With ωB97M-V//r2SCAN+rVV10, we obtain for the etch step (*Si)SiF3 + HCl(g) → *SiH + SiClF3(g) (HCl breaking the last Si-Si back bond; once the site has reacted with 2 HF) on Si(100)-(2×1):H with one H on each dimer atom (1.18 nm² cell) (remark: r2SCAN+rVV10 missed its lab check on barriers; a lower path may exist; other bonds change too) an activation barrier relative to the adsorbed state of 2.07 eV, an energy of the transition state relative to the isolated reactants of 1.88 eV and a reverse activation energy from the adsorbed products of 2.28 eV. Calculations on the gas-phase reaction Mo(C6H6)(CO)3 → Mo(CO)3 + C6H6 with a collision-limit estimate on ωB97M-V//PBE0-D3(BJ) (remark: not checked against measurements) yield a log10 of the upper limit to the high-pressure-limit rate constant (s⁻¹) at 200 °C of -10.0, a log10 of the upper limit to the high-pressure-limit rate constant (s⁻¹) at 300 °C of -5.0 and a log10 of the upper limit to the high-pressure-limit rate constant (s⁻¹) at 400 °C of -1.5. With r2SCAN, we obtain for Hf$_{0.5}$Zr$_{0.5}$O$_2$, tetragonal, S.G. P42/nmc, 12.5% of cation sites occupied by Ti (clamped to the polar phase's (001) plane at +2% biaxial strain, in its own lowest orientation, one quasi-random Hf14Zr14Ti4O64 cell) (remark: not checked against measurements; the tetragonal cell is distorted, and is tetragonal only on average) a mean optical dielectric constant of 4.92. Calculations on the second transition state in the aqueous cleavage of the Si-O bond of Si(CH3)2-O in the ring Si(CH3)2O(SiH2O)2 (a cluster model of a low-k organosilicate) by F⁻ (3 further explicit waters, etchant at 1 mol/L, associative path; at this point: Si-O breaks) with ωB97M-V/SMD//B3LYP-D4 yield a Wiberg bond index (WBI) for the Si-O bond to the departing group of 0.28, an intrinsic atomic orbital partial charge on the central silicon atom of 1.71 e and a charge of the departing O atom in the intrinsic atomic orbital basis of -1.02 e.